Calculated properties

## MnO$_7$SeW in P$\bar{3}$
r2SCAN+U+rVV10 results
formation energy: -1.62 eV per atom

## Fe$_4$Ge$_2$Tb in P4$_2$/mnm
r2SCAN results
formation energy: -0.28 eV per atom

## Cs2HgSn in Cmcm
HSEsol results
formation energy: -0.30 eV per atom

## NiAs<sub>2</sub>S<sub>4</sub> in No. 14
r2SCAN+rVV10 results
formation energy: -0.22 eV per atom

## GeMoSe5 in P1
r2SCAN+rVV10 results
formation energy: -0.40 eV per atom

## VZrTe<sub>4</sub> in No. 2
r2SCAN+rVV10 results
formation energy: -0.75 eV per atom

## CoTcO3 in R32
r2SCAN results
formation energy: -1.42 eV per atom

## Zr<sub>3</sub>Hf<sub>4</sub>N in No. 6
r2SCAN results
formation energy: -0.51 eV per atom

## InSc<sub>2</sub>N<sub>3</sub> in No. 193
r2SCAN results
formation energy: -1.16 eV per atom

## MnS (manganese sulfide) in No. 194
r2SCAN+rVV10 results
formation energy: -1.11 eV per atom
measured: MnS (amorphous): formation enthalpy -51.1 kcal/mol (298 K, precipitated, pink)

## CoV<sub>2</sub>Hf in No. 160
r2SCAN results
formation energy: -0.15 eV per atom

## TaSiN<sub>3</sub> in No. 31
r2SCAN results
formation energy: -1.20 eV per atom